Simulation summary

Calculations on AuPbBi (space group F-43m) with SCAN+rVV10 (remark: doubtful) yield an average DOS within approximately ±0.4 eV of the Fermi level of 0.331 states/eV per atom.
Calculations on Al6NiCo3Ti2 (space group I4mm, #107) with HISS yield an average DOS within approximately ±0.4 eV of the Fermi level of 0.276 states/eV per atom.
Calculations on CaSnS2 (space group P4/mmm) with OFR2 yield a V/N of 23.2 A^3/atom.
With WC, we obtain for BaCaN4 (space group C2) (-1% biaxial strain in the (001) plane) a computed VBM–CBM gap of 0.00 eV.